Relaxed structures from a DFT study of P on B's site at the B core of the 30° Shockley partial in BP (F-43m)

They can include metastable forms and reference structures, such as a clean host or a free molecule. Learned potentials proposed many of the starting structures, and made any amorphous part.

The defect in the dipole's cell (B287P289, charge +1, net moment 1 μB), relaxed in r2SCAN:
576
Lattice="17.1489 -15.7539 0.7958 16.2748 15.7539 -0.6512 0 0 12.8304" pbc="T T T"
B 10.003 5.547 -0.212
P 10.005 7.535 -0.242
B 11.878 8.183 -0.152
B 22.992 8.187 -0.199
P 13.768 4.907 -0.1
P 19.328 4.909 -0.081
B 15.621 5.56 -0.08
B 21.166 5.572 -0.124
P 15.607 7.524 -0.094
P 21.152 7.525 -0.136
B 17.46 8.176 -0.09
P 17.468 10.138 -0.07
P 11.897 10.157 -0.132
B 13.772 10.803 -0.077
B 19.318 10.79 -0.089
P 17.534 2.288 -0.009
B 13.814 2.943 -0.046
B 19.367 2.949 -0.033
P 13.824 12.77 -0.013
P 19.345 12.752 -0.038
B 15.696 13.429 0.009
P 10.333 -0.368 0.146
P 15.784 -0.334 0.089
B 12.124 0.313 0.076
B 17.611 0.324 0.073
B 10.366 -2.345 0.242
B 21.454 -2.286 0.229
P 23.416 -5.554 0.37
B 8.578 -5.029 0.376
P 8.58 -3.117 0.372
P 25.29 -2.872 0.425
P 6.719 -5.63 0.466
B 25.288 -4.872 0.46
B 4.908 -2.349 0.57
B 27.209 -2.259 0.727
P 4.961 -0.353 0.702
B 3.18 0.333 0.783
P 32.979 -0.338 0.922
B 31.167 0.338 0.97
P 3.368 2.31 0.955
B 5.267 2.951 1.031
P 27.364 -0.289 1.082
P 5.306 4.922 1.103
B 27.598 3.023 1.223
P 27.62 4.965 1.253
B 7.188 5.55 1.259
B 9.07 8.208 1.329
P 9.144 2.24 1.431
P 25.766 2.39 1.413
P 10.961 4.899 1.426
B 23.925 5.607 1.375
P 23.921 7.549 1.377
B 11.001 2.928 1.491
B 22.122 2.971 1.517
P 16.555 4.905 1.534
P 22.095 4.928 1.469
B 12.823 5.559 1.485
B 18.4 5.561 1.523
P 12.814 7.529 1.467
P 18.384 7.52 1.509
B 14.677 8.179 1.506
B 20.229 8.174 1.48
P 14.692 10.146 1.528
P 20.231 10.128 1.496
B 16.553 10.799 1.544
P 7.675 -0.543 1.596
P 14.757 2.286 1.584
P 20.298 2.295 1.575
B 16.598 2.943 1.583
P 16.597 12.764 1.6
B 18.452 13.424 1.592
P 14.977 -13.431 1.749
B 16.831 -12.769 1.742
P 13.021 -0.344 1.714
P 18.546 -0.331 1.691
P 24.055 -0.28 1.692
B 9.384 0.29 1.716
B 14.849 0.323 1.685
B 20.361 0.331 1.67
P 16.872 -10.806 1.803
B 18.732 -10.154 1.823
B 13.187 -10.14 1.849
P 18.745 -8.187 1.849
B 15.035 -7.531 1.842
P 15.018 -5.571 1.833
B 16.862 -4.915 1.825
P 11.287 -2.981 1.848
P 16.815 -2.953 1.781
B 13.11 -2.307 1.79
B 18.655 -2.295 1.783
P 13.191 -8.186 1.869
B 20.608 -7.536 1.892
P 20.598 -5.566 1.877
B 11.319 -4.94 1.885
B 22.459 -4.905 1.939
P 22.421 -2.933 1.875
B 24.274 -2.237 1.935
P 24.353 -8.212 2.034
B 9.496 -7.565 1.965
P 9.49 -5.623 1.972
B 7.65 -2.439 1.963
B 25.752 0.531 1.977
P 26.233 -5.555 2.104
B 5.799 -4.983 2.092
P 5.812 -3.038 2.125
B 28.117 -4.926 2.253
P 28.158 -2.953 2.319
B 6.031 0.295 2.276
B 30.06 -2.315 2.39
P 2.275 -0.343 2.37
B 0.461 0.333 2.413
P 30.251 -0.335 2.551
B 28.471 0.338 2.623
P 6.216 2.259 2.627
P 28.518 2.332 2.768
B 8.132 2.867 2.942
P 8.133 4.869 2.906
B 26.697 5.617 2.877
B 24.832 3.116 2.974
P 24.837 5.016 2.969
B 10.005 5.547 2.996
P 10.005 7.537 2.965
B 22.997 8.182 3.008
P 11.957 2.275 3.144
P 23.048 2.335 3.118
P 13.765 4.905 3.108
P 19.331 4.91 3.127
B 15.62 5.559 3.128
B 21.17 5.573 3.083
P 15.607 7.524 3.114
P 21.154 7.527 3.072
B 11.877 8.187 3.055
B 17.461 8.177 3.117
P 17.472 10.14 3.136
P 11.894 10.164 3.074
B 13.769 10.805 3.132
B 19.324 10.793 3.118
B 23.078 0.356 3.235
P 17.538 2.289 3.199
B 13.808 2.94 3.165
B 19.372 2.95 3.174
P 13.816 12.772 3.194
P 19.362 12.757 3.166
B 15.688 13.43 3.219
P 17.734 -13.437 3.334
P 15.793 -0.333 3.298
P 21.289 -0.317 3.293
B 12.064 0.313 3.306
B 17.618 0.325 3.282
B 14.078 -12.76 3.377
B 19.605 -12.775 3.361
P 14.105 -10.799 3.432
P 19.653 -10.81 3.427
B 15.954 -10.147 3.417
P 15.962 -8.184 3.441
B 17.814 -7.532 3.448
P 17.799 -5.568 3.438
B 14.088 -4.92 3.437
P 14.046 -2.96 3.396
P 19.605 -2.95 3.41
B 15.878 -2.297 3.373
B 21.45 -2.28 3.433
P 10.231 -0.375 3.376
B 21.527 -10.166 3.49
P 10.426 -8.2 3.544
P 21.546 -8.19 3.512
B 12.265 -7.537 3.484
P 12.252 -5.583 3.477
B 19.652 -4.914 3.461
B 10.351 -2.331 3.454
B 23.417 -7.539 3.604
P 23.419 -5.551 3.574
B 8.553 -4.963 3.589
P 8.54 -3.002 3.588
P 25.303 -2.875 3.616
P 6.717 -5.623 3.674
B 25.294 -4.872 3.66
B 4.941 -2.351 3.775
B 27.236 -2.268 3.915
P 5.083 -0.373 3.883
B 25.798 0.53 3.875
B 3.256 0.323 3.961
P 32.955 -0.337 4.146
P 27.482 -0.299 4.172
B 31.138 0.336 4.189
P 3.381 2.304 4.154
B 5.274 2.943 4.228
P 5.311 4.919 4.305
B 27.617 3.032 4.396
P 27.627 4.97 4.449
P 25.794 2.392 4.466
B 7.191 5.55 4.464
B 9.069 8.212 4.536
P 9.118 2.23 4.648
P 10.955 4.895 4.636
B 23.926 5.616 4.599
P 23.921 7.554 4.599
B 10.988 2.92 4.702
B 22.127 2.975 4.724
P 16.556 4.906 4.741
P 22.097 4.932 4.681
B 12.82 5.556 4.692
B 18.4 5.562 4.729
P 12.813 7.527 4.673
P 18.383 7.52 4.717
B 14.677 8.178 4.712
B 20.227 8.173 4.687
P 14.694 10.144 4.732
P 20.228 10.126 4.706
B 16.555 10.798 4.749
P 24.176 -0.269 4.772
P 14.76 2.286 4.79
P 20.304 2.299 4.785
B 16.601 2.944 4.789
P 16.601 12.764 4.802
B 18.459 13.424 4.793
P 13.037 -0.342 4.905
P 18.554 -0.33 4.904
B 14.857 0.323 4.882
B 20.376 0.335 4.88
P 14.972 -13.433 4.958
B 16.828 -12.769 4.953
P 16.87 -10.805 5.011
B 18.731 -10.151 5.031
B 15.037 -7.529 5.05
P 15.019 -5.57 5.042
B 16.863 -4.914 5.034
P 11.291 -2.981 5.048
P 16.817 -2.952 4.99
B 13.113 -2.306 4.992
B 18.658 -2.293 4.991
B 9.275 0.279 4.985
B 13.191 -10.136 5.052
P 13.193 -8.183 5.076
P 18.746 -8.184 5.056
B 20.61 -7.532 5.099
P 20.603 -5.56 5.084
B 11.321 -4.94 5.087
B 22.467 -4.896 5.142
P 22.438 -2.92 5.075
B 24.304 -2.224 5.12
P 24.354 -8.211 5.24
B 9.497 -7.564 5.161
P 9.492 -5.624 5.16
P 26.231 -5.549 5.311
B 5.793 -4.987 5.305
B 7.624 -2.432 5.261
P 5.799 -3.046 5.351
B 28.113 -4.921 5.463
P 28.153 -2.945 5.528
B 5.916 0.313 5.55
B 30.049 -2.311 5.602
P 2.305 -0.343 5.553
B 0.491 0.333 5.598
P 7.615 -0.539 5.664
P 30.182 -0.327 5.775
B 28.348 0.364 5.837
P 6.191 2.272 5.849
P 28.485 2.34 5.969
P 8.128 4.874 6.116
B 26.705 5.609 6.08
B 8.121 2.876 6.155
B 24.889 2.984 6.152
P 24.868 4.949 6.163
B 10.003 5.549 6.204
P 10.005 7.538 6.172
B 22.992 8.189 6.216
P 11.967 2.276 6.347
P 23.073 2.324 6.313
P 13.768 4.907 6.316
P 19.33 4.912 6.334
B 15.621 5.561 6.336
B 21.167 5.575 6.289
P 15.607 7.524 6.322
P 21.152 7.527 6.279
B 11.878 8.185 6.26
B 17.46 8.177 6.325
P 17.468 10.139 6.345
P 11.898 10.159 6.276
B 13.773 10.804 6.336
B 19.318 10.79 6.327
B 23.203 0.371 6.393
P 17.538 2.289 6.406
B 13.813 2.943 6.37
B 19.372 2.952 6.38
P 13.827 12.77 6.394
P 19.345 12.752 6.377
B 15.698 13.43 6.42
P 17.744 -13.437 6.535
P 15.786 -0.333 6.506
P 21.36 -0.315 6.474
B 12.123 0.313 6.493
B 17.615 0.325 6.488
B 14.064 -12.764 6.583
B 19.613 -12.777 6.563
P 14.1 -10.801 6.638
P 19.657 -10.81 6.631
B 15.952 -10.148 6.624
P 15.962 -8.184 6.649
P 17.803 -5.565 6.645
B 14.086 -4.919 6.645
P 14.043 -2.958 6.604
P 19.615 -2.944 6.615
B 15.877 -2.297 6.581
B 21.467 -2.277 6.635
P 10.332 -0.368 6.562
B 21.53 -10.168 6.695
P 21.547 -8.19 6.718
B 12.264 -7.537 6.691
B 17.816 -7.53 6.656
P 12.248 -5.582 6.685
B 19.657 -4.91 6.668
B 10.366 -2.345 6.657
P 10.423 -8.196 6.75
B 23.418 -7.537 6.811
P 23.419 -5.547 6.782
B 8.578 -5.028 6.791
P 8.58 -3.116 6.788
P 25.295 -2.862 6.826
P 6.719 -5.629 6.881
B 25.291 -4.865 6.87
B 4.908 -2.349 6.986
B 27.218 -2.264 7.133
P 4.961 -0.353 7.117
B 3.18 0.333 7.198
P 32.986 -0.337 7.328
P 27.412 -0.295 7.45
B 31.178 0.339 7.36
P 3.368 2.311 7.37
B 5.267 2.952 7.446
P 5.307 4.923 7.518
B 27.614 3.027 7.622
P 27.626 4.971 7.661
B 7.189 5.552 7.674
B 9.069 8.213 7.744
P 9.143 2.24 7.847
P 25.777 2.43 7.779
P 10.961 4.901 7.841
B 23.929 5.611 7.78
P 23.922 7.551 7.792
B 11 2.929 7.907
B 22.135 2.974 7.92
P 16.556 4.906 7.949
P 22.1 4.931 7.88
B 12.823 5.56 7.899
B 18.401 5.562 7.938
P 12.814 7.53 7.881
P 18.384 7.521 7.925
B 14.677 8.18 7.921
B 20.229 8.173 7.895
P 14.692 10.147 7.942
P 20.231 10.128 7.912
P 7.674 -0.543 8.012
P 14.758 2.286 7.999
P 20.31 2.3 7.985
B 16.601 2.944 7.997
B 16.553 10.8 7.959
P 16.596 12.765 8.014
B 18.452 13.424 8.008
P 13.022 -0.343 8.13
P 18.569 -0.329 8.096
P 24.056 -0.28 8.06
B 9.383 0.291 8.132
B 14.851 0.323 8.1
B 20.399 0.338 8.066
P 14.982 -13.431 8.155
B 16.834 -12.769 8.155
P 16.873 -10.805 8.216
B 18.733 -10.152 8.237
P 15.02 -5.569 8.248
B 16.865 -4.913 8.24
P 16.82 -2.95 8.195
B 13.11 -2.307 8.205
B 18.664 -2.292 8.195
B 25.784 0.545 8.184
B 13.192 -10.137 8.261
P 13.193 -8.183 8.282
P 18.747 -8.185 8.263
B 15.037 -7.529 8.256
B 20.61 -7.533 8.306
P 20.602 -5.562 8.292
B 11.319 -4.939 8.3
P 11.287 -2.98 8.263
P 22.429 -2.927 8.289
B 24.288 -2.231 8.344
P 24.353 -8.209 8.449
B 9.497 -7.564 8.379
P 9.491 -5.622 8.387
B 22.465 -4.899 8.353
B 7.649 -2.439 8.379
P 26.233 -5.548 8.518
B 5.799 -4.983 8.508
P 5.812 -3.038 8.541
B 28.121 -4.932 8.665
P 28.171 -2.965 8.722
B 6.029 0.295 8.692
B 30.07 -2.317 8.8
P 2.274 -0.342 8.785
B 0.459 0.333 8.826
P 30.286 -0.336 8.944
B 28.512 0.347 8.999
P 6.216 2.259 9.042
P 28.53 2.338 9.172
P 8.133 4.87 9.321
B 26.703 5.616 9.288
B 8.131 2.867 9.358
B 24.832 3.115 9.366
P 24.84 5.023 9.376
B 10.005 5.548 9.411
P 10.005 7.538 9.38
B 22.999 8.18 9.424
P 23.044 2.343 9.534
P 13.765 4.906 9.523
P 19.334 4.91 9.541
B 15.62 5.56 9.543
B 21.173 5.57 9.497
P 15.606 7.524 9.529
P 21.155 7.525 9.487
B 11.877 8.186 9.47
B 17.46 8.177 9.532
P 11.895 10.162 9.49
B 13.769 10.805 9.548
B 19.324 10.793 9.533
B 23.091 0.366 9.645
P 11.958 2.275 9.558
P 17.543 2.289 9.612
B 13.809 2.94 9.579
B 19.377 2.95 9.586
P 17.471 10.141 9.552
P 13.818 12.772 9.611
P 19.361 12.757 9.582
B 15.688 13.43 9.635
P 17.734 -13.436 9.748
P 15.801 -0.333 9.708
P 21.297 -0.315 9.706
B 12.065 0.313 9.721
B 17.632 0.326 9.691
B 14.088 -12.758 9.787
B 19.605 -12.774 9.776
P 14.109 -10.797 9.844
P 19.654 -10.809 9.842
B 15.957 -10.146 9.831
P 14.048 -2.959 9.81
P 19.609 -2.948 9.824
B 15.881 -2.296 9.787
B 21.459 -2.278 9.85
P 10.232 -0.375 9.791
B 21.527 -10.164 9.905
P 15.963 -8.183 9.856
P 21.546 -8.188 9.927
B 12.268 -7.536 9.899
B 17.816 -7.53 9.863
P 12.253 -5.582 9.892
P 17.801 -5.566 9.853
B 14.09 -4.919 9.852
B 19.655 -4.913 9.876
B 10.351 -2.331 9.869
P 10.428 -8.199 9.958
B 23.419 -7.536 10.02
P 23.421 -5.546 9.992
B 8.553 -4.963 10.005
P 8.54 -3.002 10.004
P 25.305 -2.856 10.038
P 6.717 -5.625 10.09
B 25.298 -4.864 10.082
B 4.94 -2.351 10.191
P 25.813 0.459 10.19
B 27.265 -2.307 10.332
P 5.081 -0.372 10.299
B 3.252 0.323 10.378
P 27.685 -0.372 10.593
P 32.955 -0.336 10.563
B 31.137 0.337 10.607
P 3.38 2.304 10.57
B 5.274 2.943 10.643
P 5.311 4.919 10.72
B 27.642 3.034 10.813
P 25.795 2.503 10.909
P 27.633 4.98 10.865
B 7.191 5.55 10.879
B 23.928 5.606 11.016
P 23.922 7.549 11.015
B 9.069 8.21 10.952
P 9.118 2.23 11.063
B 10.988 2.92 11.116
B 22.123 2.969 11.146
P 10.955 4.895 11.05
P 22.096 4.927 11.098
B 12.82 5.556 11.107
B 18.401 5.56 11.144
P 12.813 7.527 11.089
P 18.383 7.519 11.132
B 14.677 8.178 11.128
B 20.228 8.171 11.102
P 14.693 10.145 11.149
P 20.228 10.125 11.121
P 14.761 2.286 11.203
P 20.299 2.297 11.202
B 16.602 2.944 11.203
P 16.556 4.906 11.155
B 16.555 10.798 11.165
P 16.6 12.764 11.219
B 18.457 13.424 11.21
P 13.039 -0.343 11.318
P 18.555 -0.33 11.318
P 23.999 -0.32 11.309
B 14.861 0.323 11.294
B 20.377 0.334 11.3
P 14.971 -13.432 11.374
B 16.828 -12.769 11.369
P 16.87 -10.805 11.427
B 18.73 -10.152 11.447
B 16.863 -4.914 11.448
P 16.817 -2.952 11.405
B 13.114 -2.307 11.407
B 18.659 -2.294 11.406
B 9.275 0.279 11.4
B 13.198 -10.135 11.468
P 13.194 -8.182 11.491
P 18.745 -8.186 11.472
B 15.038 -7.529 11.465
B 20.608 -7.534 11.515
P 15.019 -5.57 11.457
P 20.599 -5.564 11.501
B 11.321 -4.941 11.502
P 11.291 -2.982 11.463
P 22.427 -2.933 11.498
B 9.497 -7.567 11.576
P 9.492 -5.625 11.575
B 22.462 -4.906 11.563
B 24.296 -2.248 11.562
P 24.354 -8.212 11.656
P 26.23 -5.551 11.731
B 5.793 -4.988 11.72
B 7.624 -2.432 11.676
P 5.799 -3.046 11.766
B 28.114 -4.931 11.885
P 28.158 -2.961 11.965
B 30.051 -2.314 12.024
P 2.301 -0.343 11.97
B 0.485 0.333 12.018
B 5.915 0.313 11.965
P 7.615 -0.539 12.079
P 30.19 -0.327 12.21
B 28.352 0.372 12.309
P 6.191 2.272 12.264
P 28.483 2.345 12.404
P 8.128 4.873 12.532
B 26.703 5.604 12.5
B 8.121 2.876 12.57
B 24.871 2.958 12.616
P 24.864 4.94 12.588
P 23.048 2.31 12.745
P 11.967 2.276 12.761
P 21.31 -0.324 12.924
B 23.121 0.357 12.896
P 17.742 -13.437 12.953
B 14.064 -12.764 13.003
B 19.612 -12.777 12.979
P 19.656 -10.811 13.047
B 15.952 -10.149 13.041
P 14.042 -2.959 13.019
P 19.606 -2.95 13.033
B 15.875 -2.298 12.996
P 14.1 -10.801 13.058
B 21.529 -10.169 13.11
P 15.961 -8.186 13.065
P 21.546 -8.193 13.133
B 12.263 -7.54 13.107
B 17.814 -7.533 13.071
P 12.247 -5.583 13.101
P 17.799 -5.568 13.061
B 14.085 -4.92 13.06
B 19.652 -4.915 13.084
P 10.42 -8.199 13.167
B 23.417 -7.541 13.228
